| formula | space group | system | theory | bulk modulus B [GPa] | observed |
|---|---|---|---|---|---|
| Ta5Al3 | I4/mcm | - | PET-MAD-S 1.6 (machine-learned potential) | 170 | - |
| LaCoGa$_6$ | P4/mmm | - | BEEF-vdW | 76 | - |
| Mn2Sb3 | R-3c | - | PET-OMat-S (machine-learned potential) | 51 | - |
| Lu$_4$CSe$_3$ | Cmmm | - | SevenNet-0 (machine-learned potential) | 86 | - |
| HfZr$_2$Pt$_4$Ge$_4$ | Immm | - | PBEsol | 185 | - |
| CuNiS$_2$ | P6$_3$/mmc | - | MACE-MPA-0 (machine-learned potential) | 75 | - |
| Sc$_3$FeGa$_3$Ge$_2$ | P$\bar{6}$2m | - | SevenNet-l3i5 (machine-learned potential) | 98 | - |
| NiS2 | P-3m1 | - | rev-vdW-DF2 | 68 | NiS2 (vaesite, Pa-3): bulk modulus 109 GPa (linear P-V fit to 4 GPa, static compression) |
| Ru5Ni3 | Cmmm | - | SevenNet-0 (machine-learned potential) | 252 | - |
| Mg$_4$LaIn$_3$ | P4/mmm | - | PET-OMat-S (machine-learned potential) | 41 | - |
| Pd6Si | P4/mmm | on the lattice of Au6Si | r²SCAN | 66 | - |
| Nb$_5$Co | Cmmm | - | PET-OMat-S (machine-learned potential) | 178 | - |